BaAg2SiTe2SSe (Cm); DFT-r2SCAN; CBM effective mass 0.19 m_0
LaLiOSe (P4/nmm, no. 129); DFT-PBEsol; lowest zone-centre optic mode frequency (negative when imaginary) 72.48 cm⁻¹; average high-frequency dielectric constant 5.746; directionally averaged long-wavelength refractive index 2.397; refractive index difference n<sub>e</sub> − n<sub>o</sub> -0.081